Simulation summary

Compound & System & Theory & Remark & Result \\
\hline
arsenic-doped γ-InSe, R3m, with As substituting for 6.25% of the Se atoms (1.1×10²¹ /cm³) & bulk, neutral dopants in a periodic supercell, site with 3 In neighbors below the layer midplane (along z), pristine r2SCAN+rVV10 lattice constants, 3m site symmetry, SOC neglected & LAK on r²SCAN+rVV10 geometries & the same calculation in HSE06 missed its lab check; another form is close in energy, and other methods may prefer it & rise of the absorption edge (undoped host with as many holes in rigid bands) 0.878 eV; optical effective mass (undoped host with as many holes in rigid bands) 0.677 m_e; unscreened plasma energy (undoped host with as many holes in rigid bands) 1.47 eV \\
wurtzite CdSe (P63mc) with Cl on 1.39% of the Se sites (2.4×10²⁰ cm⁻³) & periodic array of neutral dopants, at the undoped r2SCAN+rVV10 lattice, no spin-orbit coupling & r2SCAN & the same calculation in HSE06 missed its lab check & rise of the absorption edge (undoped host with as many electrons in rigid bands) 0.905 eV; optical effective mass (undoped host with as many electrons in rigid bands) 0.260 m_e; unscreened plasma energy (undoped host with as many electrons in rigid bands) 1.14 eV \\
MgZnO2 (Pmc21) with Al on 6.25% of the Zn sites (1.3×10²¹ cm⁻³) & ordered alloy, periodic array of neutral dopants, at the undoped r2SCAN lattice, no spin-orbit coupling & TASK on r²SCAN geometries & the same calculation in HSE06 missed its lab check & rise of the absorption edge (undoped host with as many electrons in rigid bands) 1.032 eV; optical effective mass (undoped host with as many electrons in rigid bands) 0.515 m_e; unscreened plasma energy (undoped host with as many electrons in rigid bands) 1.88 eV \\
tetragonal SnO₂ (P42/mnm) doped with 5.7×10²⁰ cm⁻³ I (1.04% of the O sites) & neutral dopants repeated periodically, r2SCAN lattice constants of the undoped host, site symmetry m (C_s), SOC neglected & TASK on r²SCAN geometries & the same calculation in HSE06 missed its lab check; another form is close in energy, and other methods may prefer it & rise of the absorption edge (undoped host with as many electrons in rigid bands) 0.956 eV; optical effective mass (undoped host with as many electrons in rigid bands) 0.358 m_e; unscreened plasma energy (undoped host with as many electrons in rigid bands) 1.49 eV \\
wurtzite CdSe (P63mc) with In on 6.25% of the Cd sites (1.1×10²¹ cm⁻³) & periodic array of neutral dopants, at the undoped r2SCAN+rVV10 lattice, no spin-orbit coupling & r2SCAN & the same calculation in HSE06 missed its lab check & rise of the absorption edge (undoped host with as many electrons in rigid bands) 1.556 eV; optical effective mass (undoped host with as many electrons in rigid bands) 0.470 m_e; unscreened plasma energy (undoped host with as many electrons in rigid bands) 1.80 eV \\
bulk ZnO (P63mc) in which arsenic occupies 2.78% of the zinc positions (impurity density 1.2×10²¹ cm⁻³) & neutral dopants repeated periodically, r2SCAN lattice constants of the undoped host, site symmetry m (C_s), SOC neglected & LAK on r²SCAN geometries & the same calculation in HSE06 missed its lab check; another form is close in energy, and other methods may prefer it & rise of the absorption edge (undoped host with as many electrons in rigid bands) 1.319 eV; optical effective mass (undoped host with as many electrons in rigid bands) 0.469 m_e; unscreened plasma energy (undoped host with as many electrons in rigid bands) 1.86 eV \\
C-doped InSb (F-43m, 9.0×10²⁰ cm⁻³, 6.25% of Sb sites substituted) & ordered doping with neutral centers, lattice parameters constrained to undoped r2SCAN+rVV10 values, excluding spin-orbit coupling & r2SCAN & the same calculation in HSE06 missed its lab check; the doped cell's gap is inverted & rise of the absorption edge 0.229 eV \\